Calculations on a C atom (in C4H12NSi; bonded to 3 H and N; C-N 1.47 Å) of reacted SiMe2(NMe2)2 (split into C4H12NSi (on Ta) and C2H6N (on Ta)) on bare θ-TaN(0001), ending in Ta (at a coverage of 1.12/nm²) with PBEsol ΔSCF on r²SCAN+rVV10 geometries (remark: its lab check passed, but had no case like this; the surface is metastable, as it has a lower form; other products may be lower) yield a C 1s binding energy (referenced to the Fermi level, calibrated to one measured line) of 285.53 eV.